Relaxed structures from a DFT study of an O vacancy near the interface of amorphous Al2O3 on monolayer WSe2

They can include metastable forms and reference structures, such as a clean host or a free molecule. Learned potentials proposed many of the starting structures, and made any amorphous part.

A periodic cell (Al64H8O99Se32W16), relaxed in r2SCAN+rVV10:
219
Lattice="13.1978 0 0 0 11.4296 0 0 0 19.3007" pbc="T T T"
Se 10.395 1.051 1.385
Se 3.77 1.075 1.5
Se 7.091 1.05 1.546
Se 5.432 3.903 1.536
Se 3.768 6.742 1.518
Se 7.079 6.75 1.503
Se 0.462 6.782 1.546
Se 2.12 9.625 1.503
Se 5.408 9.624 1.491
Se 0.46 1.039 1.593
Se 2.111 3.92 1.555
Se 8.747 3.922 1.599
Se 11.972 3.937 1.622
Se 10.374 6.829 1.608
Se 8.706 9.689 1.555
Se 12.021 9.675 1.557
W 2.178 0.085 3.191
W 5.377 0.085 3.177
W 8.864 0.22 3.202
W 11.895 0.179 3.219
W 10.356 2.8 3.231
W 0.47 2.981 3.231
W 3.772 2.959 3.206
W 7.069 2.963 3.214
W 2.117 5.823 3.206
W 5.436 5.815 3.195
W 8.715 5.874 3.232
W 7.016 8.645 3.166
W 0.5 8.683 3.199
W 3.77 8.663 3.161
W 10.367 8.725 3.22
W 12.023 5.884 3.253
Se 0.482 1.041 4.842
Se 7.067 1.032 4.845
Se 3.776 6.769 4.849
Se 2.154 9.611 4.845
Se 5.399 9.616 4.834
Se 8.66 9.666 4.811
Se 3.784 1.06 4.882
Se 2.124 3.919 4.887
Se 5.426 3.912 4.877
Se 8.729 3.919 4.878
Se 11.987 3.922 4.886
Se 0.494 6.798 4.894
Se 7.053 6.788 4.885
Se 10.357 6.835 4.901
Se 12.033 9.664 4.87
Se 10.388 1.021 5.052
H 1.465 7.629 7.038
H 1.737 11.136 7.136
Al 10.558 0.384 7.423
H 9.596 6.172 7.376
H 7.489 8.532 7.575
O 9.737 10.202 7.711
O 12.291 0.51 7.781
O 7.001 9.343 7.794
O 1.514 10.551 7.87
O 1.393 2.142 8.042
O 9.521 5.415 7.964
O 1.395 7.612 8.008
O 4.283 7.447 8.122
O 9.178 1.052 8.217
O 6.915 6.055 8.153
O 7.141 3.329 8.327
O 12.191 8.912 8.255
O 6.685 0.436 8.393
O 4.314 1.871 8.448
O 11.715 3.221 8.352
O 12.122 5.959 8.364
Al 8.095 10.849 8.385
Al 12.942 2.084 8.518
O 4.436 4.655 8.537
Al 5.378 8.878 8.496
O 4.279 10.248 8.643
Al 13.021 10.489 8.633
Al 5.439 3.222 8.686
Al 12.922 7.37 8.71
Al 10.991 4.717 8.821
Al 8.007 4.904 8.808
Al 5.411 6.239 8.886
Al 5.106 0.357 9.019
Al 2.79 7.287 9.04
Al 10.64 9.427 8.994
Al 2.649 1.944 9.142
Al 8.351 2.271 9.085
Al 2.501 10.234 9.383
O 9.383 3.657 9.542
O 2.336 5.797 9.845
O 5.983 7.958 9.844
O 11.522 10.749 9.805
O 9.91 8.202 9.939
O 0.809 9.981 10.05
O 2.755 0.419 10.092
O 8.431 10.416 10.125
Al 3.627 4.562 10.171
O 2.958 8.608 10.237
O 13.108 1.664 10.336
O 2.516 3.127 10.528
O 5.383 3.289 10.523
O 0.103 7.371 10.498
O 4.951 5.839 10.649
O 7.861 1.682 10.654
O 7.668 4.971 10.677
O 10.715 5.458 10.691
O 5.168 0.558 10.771
Al 11.947 0.491 11.053
Al 1.02 5.91 11.089
Al 8.597 8.9 11.132
Al 9.311 4.377 11.23
O 0.117 4.368 11.306
Al 10.785 7.24 11.314
Al 0.03 9.184 11.431
Al 8.639 0.212 11.454
Al 6.258 1.748 11.508
Al 0.908 2.69 11.547
Al 5.787 7.596 11.516
Al 6.084 4.673 11.559
Al 3.597 0.562 11.713
O 10.336 0.854 11.721
O 11.544 8.823 11.901
O 9.141 7.401 11.996
Al 3.036 8.636 12.016
O 6.948 8.852 12.051
O 10.517 3.41 12.203
Al 11.773 4.703 12.19
O 12.784 10.868 12.266
O 2.047 6.085 12.462
O 9.115 10.024 12.533
O 3.643 10.306 12.461
O 7.149 0.382 12.569
O 1.956 1.016 12.601
O 6.678 3.204 12.634
O 1.361 8.779 12.607
O 6.468 6.28 12.657
O 11.714 6.444 12.687
O 4.401 7.713 12.657
O 4.357 1.823 12.854
O 12.794 1.957 12.906
O 4.577 4.666 12.982
O 8.811 5.049 13.14
Al 8.138 6.677 13.155
Al 10.824 9.904 13.197
Al 10.627 1.864 13.258
O 1.795 3.474 13.375
Al 0.45 0.386 13.532
Al 2.821 4.954 13.511
Al 7.415 9.583 13.632
O 8.815 2.14 13.834
Al 8.002 3.698 13.849
Al 5.016 6.405 13.831
Al 5.291 3.093 13.912
O 12.309 4.38 13.866
Al 2.823 1.889 14.004
O 10.897 0.031 14.113
Al 7.588 0.921 14.165
Al 4.005 10.294 14.189
Al 0.209 3.087 14.264
Al 11.867 7.012 14.325
O 7.926 7.946 14.378
Al 1.243 8.846 14.36
O 11.008 8.616 14.488
O 5.649 9.9 14.653
O 6.621 4.237 14.829
O 3.498 5.971 14.821
O 0.538 10.424 14.78
O 8.012 10.795 14.822
O 3.411 0.37 14.943
O 2.948 9.007 14.9
O 1.065 1.657 14.979
O 6.223 1.726 14.951
O 11.15 2.302 14.989
O 3.804 3.118 14.976
O 0.285 7.501 15.013
Al 11.299 4.088 15.335
O 5.772 6.898 15.442
O 11.12 5.934 15.528
Al 10.744 0.592 15.806
O 9.516 4.13 15.954
O 13.007 3.586 16.069
Al 7.568 7.59 16.102
Al 10.626 8.867 16.231
O 9.067 1.15 16.424
Al 4.337 6.279 16.358
Al 5.827 10.088 16.44
Al 6.701 4.627 16.528
Al 9.652 5.903 16.618
O 9.437 7.664 16.628
Al 0.256 10.445 16.629
O 10.01 10.423 16.594
Al 8.314 10.847 16.581
Al 3.289 0.427 16.722
O 12.321 0.459 16.686
Al 0.384 1.73 16.734
Al 6.138 1.697 16.729
Al 3.791 3.469 16.705
Al 3.088 8.867 16.728
O 7.808 5.928 16.793
Al 0.229 7.644 16.863
O 7.233 9.156 16.85
Al 9.002 2.774 16.997
O 5.008 4.735 17.002
O 12.223 8.964 16.962
O 4.14 10.291 17.022
O 6.674 0.095 17.101
O 2.353 4.186 17.121
O 1.396 9.03 17.054
O 1.591 0.37 17.182
O 4.385 1.819 17.196
O 7.224 3.042 17.235
Al 0.698 4.456 17.399
O 3.751 7.473 17.382
O 0.255 6.101 17.569
O 0.354 2.806 18.211
O 10.267 2.983 18.169
O 10.402 5.4 18.175
H 10.427 4.369 18.389
H 10.463 2.358 18.886
H 10.479 5.965 18.972
H 0.675 2.49 19.069

A periodic cell (Al64H8O99Se32W16), relaxed in r2SCAN+rVV10:
219
Lattice="13.1978 0 0 0 11.4296 0 0 0 19.3007" pbc="T T T"
Se 3.935 6.608 1.531
Se 7.248 6.618 1.55
Se 2.277 9.49 1.54
Se 5.587 9.493 1.524
Se 0.647 0.907 1.599
Se 3.932 0.92 1.553
Se 7.247 0.93 1.558
Se 10.543 0.931 1.595
Se 2.275 3.767 1.565
Se 5.589 3.765 1.565
Se 8.884 3.788 1.601
Se 12.168 3.809 1.637
Se 0.618 6.629 1.578
Se 10.534 6.653 1.61
Se 8.897 9.497 1.555
Se 12.178 9.503 1.572
W 3.931 2.821 3.232
W 7.234 2.823 3.246
W 2.294 5.673 3.221
W 5.587 5.678 3.218
W 0.637 8.544 3.225
W 3.939 8.521 3.184
W 7.229 8.534 3.198
W 2.303 11.386 3.23
W 5.587 11.396 3.21
W 8.879 11.395 3.235
W 0.645 2.827 3.259
W 10.525 2.831 3.273
W 8.881 5.69 3.258
W 12.177 5.7 3.28
W 10.535 8.554 3.251
W 12.192 11.395 3.256
Se 0.66 0.913 4.902
Se 3.948 0.912 4.895
Se 7.223 0.91 4.899
Se 10.525 0.908 4.917
Se 2.297 3.781 4.914
Se 5.577 3.78 4.901
Se 8.867 3.781 4.932
Se 12.188 3.78 4.94
Se 0.658 6.641 4.896
Se 3.941 6.632 4.874
Se 7.217 6.65 4.893
Se 10.523 6.659 4.932
Se 2.315 9.464 4.868
Se 5.569 9.48 4.854
Se 8.852 9.481 4.879
Se 12.196 9.494 4.914
H 1.44 7.552 7.053
H 1.721 11.158 7.116
H 9.558 6.234 7.442
O 12.351 0.577 7.676
H 7.451 8.488 7.743
O 6.971 9.334 7.793
O 9.714 10.264 7.769
O 1.489 10.533 7.814
O 1.41 2.224 7.908
O 9.464 5.421 7.944
O 1.347 7.593 8.017
Al 10.634 0.399 8.056
O 4.226 7.491 8.132
O 9.104 1.127 8.234
O 6.874 6.119 8.15
O 6.623 0.444 8.308
O 11.653 3.215 8.346
O 7.07 3.384 8.331
O 4.289 1.93 8.403
Al 12.977 2.16 8.446
O 12.044 5.987 8.352
O 12.145 8.95 8.354
Al 8.035 10.869 8.37
Al 5.325 8.923 8.501
O 4.388 4.728 8.552
O 4.231 10.296 8.601
Al 13.01 10.55 8.587
Al 5.375 3.291 8.711
Al 12.882 7.372 8.742
Al 10.924 4.725 8.84
Al 7.949 4.953 8.824
Al 5.37 6.294 8.906
Al 5.061 0.407 8.982
Al 2.612 2.006 9.078
Al 8.257 2.324 9.118
Al 2.744 7.312 9.078
Al 10.574 9.427 9.054
Al 2.456 10.275 9.358
O 9.316 3.689 9.55
O 11.359 11.013 9.646
O 5.938 8.012 9.845
O 2.337 5.847 9.943
O 9.752 8.189 9.886
O 2.707 0.469 10.018
O 0.732 10.067 10.025
O 8.345 10.461 10.112
O 13.158 1.703 10.215
Al 3.618 4.585 10.228
O 2.904 8.678 10.219
O 2.472 3.164 10.442
O 5.277 3.374 10.545
O 0.135 7.403 10.49
O 5.102 0.615 10.727
O 7.729 1.724 10.658
O 7.601 5.011 10.674
O 10.639 5.484 10.659
O 4.935 5.906 10.669
Al 11.952 0.693 11.14
Al 8.505 8.936 11.126
Al 1.004 5.951 11.171
O 0.058 4.42 11.254
Al 9.231 4.415 11.255
Al 10.676 7.231 11.288
Al 13.185 9.183 11.381
Al 8.549 0.258 11.453
Al 0.888 2.757 11.506
Al 5.735 7.622 11.518
Al 6.14 1.789 11.566
Al 6.036 4.729 11.605
Al 3.523 0.598 11.661
O 10.235 0.899 11.657
O 11.456 8.83 11.704
O 9.064 7.431 11.989
Al 3.011 8.699 12.002
O 6.881 8.896 12.048
O 10.445 3.453 12.177
Al 11.734 4.697 12.177
O 12.633 10.804 12.246
O 3.633 10.356 12.418
O 1.875 0.981 12.547
O 1.329 8.856 12.545
O 9.068 10.063 12.492
O 7.054 0.405 12.571
O 12.556 1.819 12.626
O 1.93 6.146 12.6
O 4.349 7.754 12.646
O 6.605 3.27 12.661
O 6.422 6.326 12.673
O 11.665 6.45 12.652
O 4.318 1.862 12.806
O 1.809 3.429 13.08
O 4.494 4.747 13.054
O 8.742 5.082 13.135
Al 10.832 9.98 13.07
Al 10.597 1.894 13.222
Al 8.088 6.717 13.176
Al 0.314 0.487 13.48
Al 7.366 9.626 13.624
O 8.739 2.173 13.782
O 12.269 4.28 13.826
Al 2.602 5.037 13.779
Al 4.955 6.432 13.828
Al 2.744 1.925 13.905
Al 5.209 3.189 13.926
Al 7.97 3.745 13.927
O 10.825 0.06 14.056
Al 7.521 0.971 14.155
Al 3.972 10.367 14.151
Al 11.819 7.054 14.28
Al 1.202 8.956 14.286
Al 0.541 3.576 14.414
O 7.889 8.005 14.37
O 10.983 8.671 14.375
O 5.598 9.938 14.643
O 0.51 10.531 14.71
O 0.954 1.841 14.849
O 7.949 10.843 14.806
O 3.35 0.441 14.882
O 6.155 1.78 14.945
O 6.559 4.282 14.88
O 3.508 6.136 14.896
O 0.231 7.626 14.927
O 2.902 9.084 14.852
O 11.002 2.309 14.975
O 3.679 3.174 14.96
Al 11.239 4.048 15.309
O 11.108 5.931 15.463
O 5.818 6.924 15.459
Al 10.673 0.641 15.742
O 9.412 4.16 15.899
Al 7.572 7.618 16.105
Al 10.585 8.926 16.124
O 12.832 3.621 16.221
O 8.985 1.187 16.413
Al 4.394 6.406 16.384
Al 5.79 10.129 16.425
Al 1.001 4.823 16.534
O 9.426 7.689 16.531
Al 0.222 10.57 16.54
O 12.279 0.525 16.554
Al 6.635 4.679 16.581
O 9.96 10.462 16.552
Al 8.268 10.895 16.556
Al 3.241 0.507 16.657
Al 6.113 1.744 16.719
Al 0.334 1.864 16.66
Al 3.649 3.452 16.719
Al 9.67 5.917 16.659
Al 3.054 8.95 16.674
Al 0.222 7.791 16.753
O 7.2 9.193 16.845
O 7.779 5.963 16.886
O 12.178 9.045 16.883
Al 8.993 2.81 17.014
O 4.861 4.771 17.022
O 1.367 9.162 17.004
O 4.093 10.375 16.98
O 6.627 0.132 17.103
O 1.538 0.488 17.086
O 4.364 1.853 17.176
O 7.18 3.088 17.274
O 2.029 3.572 17.292
O 0.482 6.236 17.386
O 3.774 7.605 17.392
O 10.513 5.456 18.137
O 10.268 2.856 18.209
H 11.431 5.753 18.183
H 11.837 2.385 18.336
O 12.84 2.215 18.389
H 10.45 3.818 18.38
H 0.027 2.982 18.837

A periodic cell (Al64H8O99Se32W16), relaxed in r2SCAN+rVV10:
219
Lattice="13.1978 0 0 0 11.4296 0 0 0 19.3007" pbc="T T T"
Se 3.954 1.059 1.53
Se 7.267 1.067 1.534
Se 2.298 3.908 1.543
Se 5.611 3.904 1.539
Se 3.959 6.748 1.508
Se 7.268 6.754 1.525
Se 2.3 9.63 1.517
Se 5.608 9.632 1.5
Se 8.915 9.634 1.53
Se 12.199 9.643 1.546
Se 0.669 1.047 1.575
Se 10.562 1.065 1.575
Se 8.904 3.924 1.577
Se 12.191 3.941 1.608
Se 0.644 6.771 1.554
Se 10.554 6.787 1.573
W 2.323 0.098 3.206
W 5.609 0.104 3.187
W 8.899 0.102 3.212
W 12.214 0.103 3.233
W 0.665 2.964 3.237
W 3.956 2.96 3.209
W 7.254 2.96 3.221
W 10.546 2.965 3.25
W 2.317 5.814 3.199
W 5.608 5.815 3.196
W 8.903 5.827 3.232
W 12.196 5.837 3.247
W 0.658 8.685 3.201
W 3.962 8.661 3.162
W 7.248 8.67 3.174
W 10.555 8.687 3.222
Se 2.337 9.606 4.842
Se 5.593 9.62 4.834
Se 7.243 1.048 4.877
Se 10.546 1.042 4.899
Se 0.68 1.051 4.884
Se 3.971 1.051 4.872
Se 2.319 3.92 4.89
Se 5.6 3.917 4.88
Se 8.887 3.917 4.906
Se 12.208 3.92 4.914
Se 0.676 6.779 4.865
Se 3.964 6.772 4.852
Se 7.239 6.786 4.87
Se 10.544 6.793 4.906
Se 8.871 9.616 4.851
Se 12.214 9.63 4.888
H 1.407 7.551 7.022
H 1.771 11.065 7.117
H 9.552 6.185 7.447
O 12.363 0.547 7.7
O 9.705 10.236 7.749
H 7.436 8.428 7.774
O 6.968 9.281 7.818
O 1.508 10.49 7.844
Al 10.629 0.371 8.016
O 1.4 2.219 8.005
O 9.462 5.383 7.968
O 1.328 7.592 7.989
O 4.238 7.466 8.136
O 9.102 1.102 8.216
O 6.887 6.112 8.186
O 6.603 0.39 8.295
O 7.09 3.36 8.339
O 12.128 8.918 8.332
O 4.281 1.895 8.431
O 11.632 3.168 8.378
O 12.046 5.934 8.374
Al 8.025 10.835 8.368
Al 12.964 2.131 8.509
O 4.414 4.696 8.533
Al 5.326 8.891 8.54
Al 13.018 10.498 8.567
Al 5.39 3.254 8.71
Al 12.867 7.34 8.718
O 4.224 10.257 8.651
Al 10.909 4.685 8.876
Al 7.947 4.936 8.864
Al 5.375 6.267 8.935
Al 5.058 0.372 9.008
Al 2.734 7.283 9.035
Al 10.553 9.391 9.035
Al 2.622 1.977 9.145
Al 8.29 2.311 9.118
Al 2.456 10.237 9.404
O 9.325 3.67 9.596
O 11.331 10.969 9.631
O 2.304 5.774 9.802
O 5.916 7.973 9.889
O 9.753 8.162 9.896
O 0.707 10.041 10.04
O 2.701 0.435 10.063
O 8.359 10.429 10.107
Al 3.623 4.564 10.197
O 2.867 8.61 10.234
O 13.106 1.676 10.301
O 2.475 3.142 10.526
O 5.275 3.332 10.525
O 0.118 7.37 10.465
O 7.758 1.668 10.633
O 7.59 4.979 10.706
O 10.626 5.468 10.692
O 4.906 5.858 10.687
O 5.112 0.58 10.753
Al 0.994 5.884 11.046
Al 11.912 0.578 11.067
Al 8.493 8.919 11.147
O 0.049 4.376 11.256
Al 9.209 4.389 11.321
Al 10.66 7.235 11.296
Al 13.186 9.129 11.393
Al 8.566 0.223 11.453
Al 6.18 1.763 11.551
Al 0.892 2.714 11.575
Al 5.725 7.58 11.568
Al 3.538 0.56 11.703
O 10.269 0.897 11.673
Al 6.027 4.656 11.652
O 11.453 8.849 11.716
O 9.05 7.422 12.008
Al 2.988 8.601 12.028
O 6.875 8.881 12.068
O 10.474 3.438 12.213
Al 11.728 4.73 12.175
O 12.643 10.838 12.252
O 2.027 6.072 12.4
O 3.59 10.292 12.42
O 9.088 10.062 12.486
O 7.086 0.382 12.565
O 1.876 0.987 12.563
O 6.594 3.175 12.644
O 11.658 6.489 12.64
O 1.296 8.762 12.578
O 6.408 6.287 12.701
O 4.356 7.719 12.707
O 12.711 1.931 12.831
O 4.277 1.802 12.852
O 4.527 4.648 13.015
Al 10.821 9.979 13.106
Al 10.558 1.885 13.247
O 8.757 5.078 13.161
Al 8.066 6.704 13.196
O 1.697 3.454 13.309
Al 0.379 0.372 13.52
Al 2.767 4.935 13.474
Al 7.325 9.619 13.656
O 8.78 2.173 13.83
O 12.285 4.422 13.838
Al 5.261 3.092 13.947
Al 2.741 1.863 13.986
Al 4.986 6.401 13.958
O 10.833 0.098 14.072
Al 7.52 0.987 14.143
Al 3.964 10.281 14.15
Al 8.185 3.807 14.215
Al 0.073 3.035 14.263
Al 11.793 7.034 14.284
Al 1.198 8.82 14.338
O 7.865 8 14.386
O 10.993 8.676 14.399
O 5.607 9.893 14.636
O 3.401 6.03 14.749
O 0.487 10.393 14.714
O 2.911 8.985 14.836
O 7.954 10.852 14.801
O 3.34 0.331 14.917
O 0.989 1.623 14.923
O 11.195 2.37 14.944
O 6.571 4.208 14.858
O 6.133 1.714 14.951
O 3.668 3.092 14.986
O 0.22 7.475 14.968
Al 11.28 4.154 15.332
O 11.017 5.963 15.472
O 5.895 6.663 15.511
Al 10.731 0.65 15.783
O 9.354 4.106 15.768
O 13.004 3.694 16.059
Al 7.529 7.591 16.122
Al 10.575 8.921 16.153
O 9.046 1.222 16.404
Al 6.361 5 16.418
Al 5.81 10.127 16.425
Al 3.444 5.9 16.524
Al 8.287 10.935 16.545
O 12.336 0.469 16.563
O 9.396 7.718 16.566
Al 0.227 10.451 16.559
O 9.978 10.476 16.557
Al 3.244 0.355 16.7
Al 6.073 1.773 16.734
Al 9.619 5.958 16.692
Al 3.071 8.807 16.652
Al 0.499 1.758 16.796
Al 3.488 3.289 16.757
Al 0.161 7.647 16.811
O 7.193 9.179 16.846
Al 1.079 4.694 16.93
O 7.8 5.931 16.911
O 12.17 8.972 16.91
Al 8.858 2.845 17.023
O 4.684 4.625 17.015
O 1.361 8.985 16.96
O 4.114 10.229 16.994
O 6.642 0.145 17.092
O 1.553 0.244 17.164
O 4.317 1.727 17.197
O 7.103 3.124 17.243
O 1.821 2.989 17.331
O 3.676 7.394 17.31
O 0.16 6.086 17.533
O 10.544 5.438 18.09
H 11.484 5.696 18.054
H 11.643 2.373 18.238
O 10.172 2.915 18.175
O 12.653 2.213 18.328
H 10.382 3.873 18.355
H 12.975 2.898 18.929

A periodic cell (Al64H8O99Se32W16, charge +1, net moment 1 μB), relaxed in r2SCAN+rVV10:
219
Lattice="13.1978 0 0 0 11.4296 0 0 0 19.3007" pbc="T T T"
Se 3.712 1.057 1.545
Se 3.709 6.738 1.537
Se 7.016 6.738 1.54
Se 2.053 9.616 1.535
Se 5.356 9.621 1.525
Se 0.414 1.044 1.599
Se 10.331 1.036 1.566
Se 7.016 1.06 1.563
Se 2.055 3.909 1.583
Se 5.364 3.894 1.568
Se 8.66 3.915 1.617
Se 11.927 3.925 1.639
Se 0.408 6.768 1.562
Se 10.308 6.791 1.645
Se 8.651 9.65 1.565
Se 11.955 9.636 1.561
W 2.09 0.087 3.219
W 5.348 0.09 3.211
W 8.684 0.135 3.24
W 11.957 0.092 3.25
W 3.709 2.949 3.237
W 2.06 5.817 3.228
W 5.366 5.809 3.223
W 6.98 8.64 3.196
W 0.41 8.668 3.221
W 3.712 8.652 3.186
W 10.31 8.708 3.244
W 10.283 2.902 3.279
W 0.41 2.965 3.26
W 7.006 2.953 3.251
W 8.638 5.828 3.267
W 11.986 5.854 3.276
Se 0.442 1.045 4.889
Se 3.721 1.042 4.899
Se 6.986 1.041 4.904
Se 2.066 3.915 4.914
Se 5.354 3.908 4.909
Se 8.639 3.915 4.937
Se 11.948 3.921 4.931
Se 0.44 6.783 4.918
Se 3.711 6.764 4.877
Se 6.986 6.777 4.909
Se 10.302 6.802 4.917
Se 2.085 9.595 4.863
Se 5.343 9.607 4.86
Se 8.609 9.619 4.859
Se 11.971 9.622 4.911
Se 10.331 1.001 4.963
H 1.492 7.825 7.045
H 1.705 11.303 7.226
Al 10.556 0.376 7.395
H 9.609 6.211 7.403
O 12.285 0.517 7.731
H 7.494 8.468 7.661
O 9.743 10.201 7.677
O 7.012 9.304 7.786
O 1.509 10.584 7.842
O 9.532 5.422 7.947
O 1.403 2.097 7.999
O 1.406 7.663 7.997
O 9.164 1.062 8.137
O 6.926 6.059 8.129
O 4.29 7.441 8.094
O 12.191 8.924 8.229
O 6.672 0.398 8.339
O 11.737 3.236 8.308
O 7.155 3.328 8.295
O 12.132 5.973 8.317
O 4.322 1.865 8.414
Al 8.092 10.832 8.357
Al 12.95 2.085 8.493
O 4.448 4.646 8.505
Al 5.376 8.874 8.484
O 4.27 10.239 8.611
Al 13.02 10.5 8.616
Al 5.452 3.213 8.665
Al 12.928 7.383 8.687
Al 11.01 4.728 8.8
Al 8.016 4.906 8.789
Al 5.418 6.234 8.867
Al 5.102 0.345 8.99
Al 2.799 7.295 9.017
Al 10.642 9.437 8.979
Al 2.659 1.939 9.115
Al 8.375 2.278 9.051
Al 2.497 10.232 9.362
O 9.405 3.655 9.514
O 2.327 5.798 9.794
O 5.979 7.945 9.827
O 11.523 10.772 9.77
O 9.923 8.195 9.91
O 0.809 9.972 10.025
O 2.765 0.416 10.067
Al 3.618 4.57 10.128
O 8.46 10.409 10.09
O 2.967 8.608 10.219
O 13.12 1.663 10.301
O 2.521 3.13 10.486
O 5.409 3.268 10.492
O 0.102 7.366 10.473
O 7.878 1.663 10.604
O 4.948 5.82 10.622
O 5.18 0.545 10.74
O 7.68 4.962 10.651
O 10.735 5.456 10.661
Al 11.962 0.496 11.037
Al 1.027 5.907 11.058
Al 8.617 8.894 11.111
Al 9.329 4.377 11.204
O 0.128 4.364 11.278
Al 10.804 7.236 11.29
Al 8.658 0.206 11.424
Al 0.042 9.178 11.414
Al 6.276 1.74 11.464
Al 0.921 2.688 11.524
Al 6.089 4.662 11.53
Al 5.803 7.598 11.503
Al 3.612 0.552 11.688
O 10.348 0.855 11.698
O 11.553 8.824 11.872
O 9.157 7.392 11.97
Al 3.05 8.626 11.996
O 6.967 8.852 12.026
O 10.532 3.408 12.177
Al 11.789 4.699 12.169
O 12.799 10.863 12.239
O 2.076 6.075 12.416
O 3.656 10.297 12.436
O 7.167 0.383 12.531
O 9.132 10.02 12.507
O 1.967 1.009 12.572
O 6.691 3.191 12.599
O 6.483 6.274 12.627
O 4.417 7.707 12.639
O 1.373 8.768 12.585
O 11.729 6.441 12.664
O 4.365 1.816 12.825
O 12.806 1.95 12.87
O 4.596 4.655 12.958
O 8.828 5.04 13.119
Al 8.155 6.669 13.131
Al 10.639 1.862 13.235
Al 10.838 9.897 13.176
O 1.806 3.467 13.344
Al 0.465 0.379 13.507
Al 2.837 4.947 13.478
Al 7.434 9.574 13.611
O 8.831 2.137 13.817
Al 8.004 3.686 13.803
O 12.325 4.377 13.845
Al 5.033 6.392 13.806
Al 5.3 3.08 13.881
Al 2.835 1.881 13.975
O 10.915 0.025 14.088
Al 7.599 0.917 14.129
Al 0.219 3.077 14.235
Al 4.023 10.286 14.162
Al 11.885 7.004 14.304
Al 1.26 8.84 14.338
O 7.948 7.939 14.356
O 11.026 8.608 14.466
O 5.669 9.894 14.626
O 6.638 4.225 14.798
O 3.512 5.96 14.796
O 0.554 10.418 14.758
O 8.03 10.796 14.792
O 3.424 0.362 14.915
O 6.233 1.715 14.918
O 2.966 8.999 14.876
O 1.075 1.649 14.951
O 11.177 2.297 14.961
O 3.814 3.109 14.95
O 0.304 7.493 14.994
Al 11.32 4.084 15.316
O 5.793 6.883 15.417
O 11.142 5.929 15.513
Al 10.765 0.586 15.78
O 13.026 3.581 16.048
O 9.569 4.116 15.986
Al 7.593 7.581 16.079
Al 10.646 8.857 16.209
Al 4.355 6.273 16.33
O 9.099 1.145 16.417
Al 5.848 10.083 16.412
Al 6.715 4.622 16.494
Al 8.336 10.844 16.548
Al 9.68 5.891 16.611
O 9.46 7.654 16.62
Al 0.275 10.442 16.604
O 10.03 10.413 16.569
Al 3.306 0.42 16.692
O 12.339 0.457 16.67
Al 0.402 1.73 16.71
Al 6.152 1.688 16.693
Al 3.809 3.459 16.678
Al 3.109 8.86 16.701
O 7.832 5.914 16.77
Al 0.251 7.64 16.841
O 7.254 9.149 16.824
O 12.243 8.958 16.945
Al 9.011 2.763 17
O 5.023 4.728 16.976
O 1.417 9.029 17.035
O 4.161 10.286 16.997
O 6.696 0.089 17.077
O 2.369 4.154 17.128
O 1.611 0.374 17.164
O 4.403 1.809 17.173
O 7.232 3.034 17.208
Al 0.716 4.455 17.371
O 3.77 7.466 17.36
O 0.284 6.102 17.561
O 0.347 2.809 18.199
O 10.429 5.392 18.181
O 10.189 2.969 18.26
H 10.413 4.372 18.422
H 10.392 2.33 18.955
H 0.731 2.513 19.034
H 10.501 5.967 18.968
